Simulation summary

Q: What does hybrid DFT (HSE06) give for neutral boron at an interstitial site in monoclinic PdCo7Si2Ge2 in Pm, #6 (24-atom cell, μi = μi(pure element)) (remark: doubtful: it includes the strain energy of another functional's geometry)?
A: The E_form is 2.22 eV.

Task: estimate the DFT (r2SCAN) result for tetragonal HfTi3Cu2(110) in P4mm, #99 (slab thickness = 4.2 Å).
Answer: surface formation energy 2.04 J/m^2

Q: What does DFT (LDA) give for triclinic Zn10S2TeSe7 in P1, #1 (near configuration) (remark: doubtful: it includes the strain energy of another functional's geometry)?
A: The pairwise interaction energy ΔE_int (positive = repulsive) is -0.003 eV.

Task: estimate the DFT (r2SCAN) result for orthorhombic Ca3PbH2(110) in Cmcm, #63 (slab thickness = 6.9 Å).
Answer: separation of the film's two opposite outermost atomic planes 5.772 Å and smallest interatomic separation 2.197 Å

Q: What does DFT (PBEsol) give for orthorhombic NbFeP(010) in Pnma, #62 (slab thickness = 5.3 Å)?
A: The surface formation energy is 3.19 J/m^2.

Q: What does rev-vdW-DF2 give for a sheet of stibnite Sb2S3 in Pnma (1 layer)?
A: The electron affinity is 4.45 eV.

Task: estimate the r2SCAN+rVV10 result for tetragonal Sc2Mn2CSi2(100) in I4/mmm, #139 (slab thickness = 3.8 Å).
Answer: electronic density of states near the Fermi level (within about 0.2 eV) 0.491 states/eV per atom, DOS spin polarization near EF 10.99 % and largest local magnetic moment (spin contribution) 3.878 μ_B

Q: What does DFT (PBEsol) give for a neutral aluminum vacancy defect in cubic Laves phase ScAl2 (periodic cell with 24 atoms)?
A: The electronic density of states near the Fermi level (within about 0.4 eV) is 0.702 states/eV per atom.

Task: estimate the DFT (LDA) result for a neutral phosphorus vacancy defect (site 2 of 4) in monoclinic MnCoP6 in C2/m, #12 (32-atom cell, μi = μi(pure element)) (remark: doubtful: it includes the strain energy of another functional's geometry).
Answer: E_form 3.21 eV

Q: What does HSE12 give for a (010) slab of MgTe (approximately 14 Å thick)?
A: The computed VBM–CBM gap is 3.54 eV.

Task: estimate the WC result for substitutional indium on the zinc site in tetragonal Rh4ZnGe2 in P4/mmm, #123 (1/4 substitution) (remark: doubtful: it includes the strain energy of another functional's geometry).
Answer: substitution energy 1.03 eV

Q: What does DFT (LDA) give for tetragonal MgMnGe in P4/nmm, #129?
A: The net spin moment is 0.69 μ_B/atom.

Q: What does DFT (r2SCAN) give for a neutral vanadium vacancy defect (site 1 of 4) in trigonal TiTa3V8 in P3m1, #156 (periodic cell with 36 atoms)?
A: The electronic density of states near the Fermi level (within about 0.4 eV) is 1.228 states/eV per atom.

Task: estimate the r2SCAN+D3(BJ)-ATM result for substitutional nitrogen on the oxygen site in cubic Y6In2CO in Fm-3m, #225 (1/4 substitution).
Answer: substitution energy 2.30 eV

Q: What does hybrid DFT (HSE06) give for tetragonal AgHg2AlSe4(100) in I-42m, #121 (slab thickness = 6.0 Å)?
A: The mean nearest-neighbor separation is 2.432 Å, the separation of the film's two opposite outermost atomic planes is 6.563 Å and the smallest interatomic separation is 2.375 Å.

Task: estimate the r2SCAN+D3(BJ)-ATM result for a neutral scandium antisite on the palladium site (site 1 of 5) in tetragonal Sc3NbPd12 in P4/mmm, #123 (32-atom cell, μi = μi(pure element)).
Answer: E_form 1.10 eV

Q: What does mBEEF give for trigonal SnSi4C5 in P3m1, #156?
A: The computed largest gap near EF is 1.393 eV and the computed gap between the highest occupied and lowest unoccupied levels is 1.393 eV.

Task: estimate the DFT (PBEsol) result for Ag2Ga2GeO6 in C2/m.
Answer: formation enthalpy -1.40 eV atom⁻¹

Q: What does DFT (r2SCAN) give for the (110) surface of YSc2Ir3 in P4/mmm (9.2 Å film)?
A: The surface formation energy is 1.80 J/m^2.

Q: What does hybrid DFT (HSE06) give for substitutional tantalum on the vanadium site in tetragonal VWSn in I4/mmm, #139 (1/10 substitution)?
A: The substitution energy is 0.36 eV.

Task: estimate the DFT (PBEsol) result for a neutral Ru-on-Nb antisite in ZrNbRu2 in Fm-3m (32-atom cell, from the pure elements).
Answer: E_form 0.69 eV

Task: estimate the DFT (r2SCAN) result for the (11-20) surface of SnGe3 in R-3 (15.5 Å film).
Answer: electronic density of states near the Fermi level (within about 0.2 eV) 0.296 states/eV per atom

Task: estimate the hybrid DFT (HSE06) result for a neutral Hf vacancy in Hf2Mn3Ge in R-3m (24-atom cell).
Answer: electronic density of states near the Fermi level (within about 0.4 eV) 0.558 states/eV per atom, DOS spin polarization near EF -35.60 %, M_tot per cell 32.75 μ_B and largest local magnetic moment (spin contribution) 3.418 μ_B

Task: estimate the LAK result for the (100) surface of Hg3STe2 in I-4m2 (6.7 Å film).
Answer: ionization potential (IP) 5.09 eV

Q: What does hybrid DFT (HSE06) give for a neutral Hf-on-Pd antisite (14-fold site) in Hf3Pd4 in R-3 (28-atom cell)?
A: The electronic density of states near the Fermi level (within about 0.4 eV) is 0.583 states/eV per atom.

Q: What does DFT (PBEsol) give for substitutional gold on the platinum site (site 1 of 3) in orthorhombic Sr2HfPt4Ge3 in C222, #21 (1/12 substitution)?
A: The electronic density of states near the Fermi level (within about 0.4 eV) is 0.555 states/eV per atom.

Task: estimate the DFT (r2SCAN) result for rhombohedral CaZrO3 in R3c, #161.
Answer: mh* (harmonic average over directions) 2.299 m_0

Q: What does PET-OMat-S (machine-learned potential) give for tetragonal Zr4CN(110) in I4_1md, #109 (slab thickness = 5.4 Å)?
A: The surface formation energy is 1.83 J/m^2.

Task: estimate the DFT (r2SCAN) result for Ta2Cu3 in I4/mmm.
Answer: unit-cell edge length a 2.768 Å and cell length c 18.49 Å

Q: What does BEEF-vdW give for trigonal CoAuIn3 in P3m1, #156?
A: The electronic density of states near the Fermi level (within about 0.2 eV) is 0.342 states/eV per atom.

Q: What does r2SCAN+SOC give for the (110) surface of CuPtSb in F-43m (6.4 Å film)?
A: The electronic density of states near the Fermi level (within about 0.2 eV) is 0.383 states/eV per atom.

Task: estimate the r2SCAN+rVV10 result for substitutional cobalt on the germanium site in spinel Ni2GeO4 (1/8 substitution) (remark: doubtful: the run may have ended in a false, metastable or unconverged electronic or spin state).
Answer: computed largest gap near EF 1.543 eV and computed gap between the highest occupied and lowest unoccupied levels 0.000 eV